Al4Co3Rh in Im-3m, In substituting for Al, 1 in 16 by PBEsol (remark: doubtful) => density of states within about 0.4 eV of the Fermi energy 0.452 states/eV per atom
CGe2Si in P3m1, neutral Ge-site vacancy (next to 1 C), 32-atom cell by GFN1-xTB (tight binding) => density of states within about 0.4 eV of the Fermi energy 0.181 states/eV per atom
NbSe4W in P-3m1 by PBE => density of states within about 0.4 eV of the Fermi energy 0.384 states/eV per atom
Al5Cr in P6_322, Fe substituting for Cr, 1 in 6 by PBE => density of states within about 0.4 eV of the Fermi energy 0.329 states/eV per atom